Crystal & Symmetry & Functional & Bulk modulus B [GPa] \\
\hline
W$_3$AlScO$_{12}$ & P2$_1$3 & DFT-r2SCAN & 60 \\
Hf$_8$O$_{15}$F$_2$ & P$\bar{1}$ & DFT-r2SCAN & 144 \\
Mo3Al2B12 & Cmmm & DFT-r2SCAN & 211 \\
Mo$_2$NbCuSe$_6$ & Cmc2$_1$ & r²SCAN+rVV10 & 74 \\
Sb$_2$TeSe$_2$ & Pnma & r²SCAN+rVV10 & 28 \\
Ca2As2O7 & C2 & r²SCAN+rVV10 & 90 \\
SnAlLiSiN$_4$ & I$\bar{4}$ & DFT-r2SCAN & 168 \\
CrWTa$_5$C$_5$ & P4/nmm & DFT-r2SCAN & 272 \\
VLi$_3$O$_4$ & Pmn2$_1$ & r²SCAN+U+rVV10 & 72 \\
Pd$_3$Ta & P6$_3$/mmc & DFT (LDA) & 255 \\
Ti$_6$Hg$_3$N$_4$ & R$\bar{3}$m & DFT-PBEsol & 168 \\
Sn$_2$HfMg$_2$Se$_8$ & P2$_1$2$_1$2$_1$ & r²SCAN+rVV10 & 47 \\
Ba$_3$IF$_5$ & P4/nmm & DFT-r2SCAN & 28 \\
Cu$_8$Pt & P$\bar{1}$ & DFT-r2SCAN & 174 \\
Li3NbS4 & I-42m & r²SCAN+rVV10 & 33 \\
Hf3NiPt2Sn3 & Imm2 & DFT-r2SCAN & 147 \\